{"compound": "Cd2Si2AsP3", "space_group": "C2", "method": "DFT-LDA", "remark": "doubtful: it includes the strain energy of another functional's geometry", "enthalpy of mixing ΔH_mix from the I-42d end members CdSiP2 and CdSiAs2 [meV/atom]": 2.834}